Simulation summary

SI2O6 (C2/c) was studied in r²SCAN and r²SCAN+rVV10, where its highest infrared-active longitudinal optical mode frequency equals 1148 cm^-1.
CaO$_6$RuSn (P-31c, trigonal) was studied in r²SCAN, where its 1D u$_{rms}$(Ca) at 0 K equals 0.050 angstrom, its 1D u$_{rms}$(Sn) at 0 K equals 0.035 angstrom, its 1D u$_{rms}$(Ru) at 0 K equals 0.034 angstrom and its 1D u$_{rms}$(O) at 0 K equals 0.058 angstrom.
Br$_2$Yb (Pbcn, orthorhombic) was studied in r²SCAN+rVV10, where its 1D u$_{rms}$(Yb) at 298 K equals 0.137 angstrom and its 1D u$_{rms}$(Br) at 298 K equals 0.159 angstrom.
Within r²SCAN+U, F$_2$MgMnO$_8$P$_2$V (P-1, triclinic) (at a temperature of 300 K) is found to have an a-axis phonon thermal conductivity κ$_{ph}$ of 4.8 W/(m K), a lattice thermal conductivity along the b axis of 7.5 W/(m K) and a κ$_L$,c of 5.6 W/(m K).
Ni$_2$O$_6$PdTi (R3, rhombohedral) (at a temperature of 300 K) was studied in r²SCAN+U, where its 50% quantile of the κ$_L$-weighted phonon frequency distribution for a 100 nm grain size equals 108 cm^-1 and its 90% quantile of the κ$_L$-weighted phonon frequency distribution for a 100 nm grain size equals 218 cm^-1.
Mobile electrons in Ag$_2$BInS$_4$ (I-4, tetragonal) was studied in r²SCAN + spin-orbit coupling, where its thermopower S with 1e+18 carriers/cm³ at 600 K equals -383 μV K⁻¹, its thermopower S with 1e+19 carriers/cm³ at 600 K equals -196 μV K⁻¹ and its thermopower S with 1e+20 carriers/cm³ at 600 K equals -64 μV K⁻¹.
Within r²SCAN, Nd3RuO7 (Amm2) is found to have an average self-force constant of Nd of 206 N/m, an average self-force constant of Ru of 526 N/m and an average self-force constant of O of 173 N/m.
InGa2F9 (P321) was studied in r²SCAN, where its refractive index for light polarized perpendicular to the c axis equals 1.486 and its refractive index n$_c$ (E ∥ c) equals 1.510.
Within r²SCAN+U, Ca$_2$CoO$_6$Sb (P2$_1$/c, monoclinic) (remark: without LO-TO splitting) is found to have a highest-frequency Γ mode without LO–TO splitting of 720 cm^-1.
Holes in Ba2ScSbO6 (Fm-3m) was studied in r²SCAN + spin-orbit coupling, where its peak relaxation-time-normalized power factor at room temperature equals 34 ×10¹⁰ W/(m K² s), its peak relaxation-time-normalized power factor at 600 K equals 59 ×10¹⁰ W/(m K² s) and its peak relaxation-time-normalized power factor at 900 K equals 70 ×10¹⁰ W/(m K² s).
O$_6$Sr$_3$W (R-3, rhombohedral) (at a temperature of 600 K) was studied in r²SCAN, where its a-axis phonon thermal conductivity κ$_{ph}$ equals 2.9 W/(m K), its lattice thermal conductivity along the b axis equals 2.9 W/(m K) and its κ$_L$,c equals 2.5 W/(m K).
Within PBEsol + spin-orbit coupling, PtW (Pmma, orthorhombic) is found to have a v$_F$,rms of 0.43 ×10⁶ m/s, an electron–phonon coupling-weighted log-average phonon energy ħω_log of 17 meV, an α²F(ω)/ω-weighted RMS phonon energy of 18 meV, an electron-phonon coupling constant λ times mean square phonon energy of 130 meV², a phonon energy ħω where cumulative λ(ω) reaches λ/2 of 17 meV and a high-energy cut-off of the phonon spectrum of 25 meV.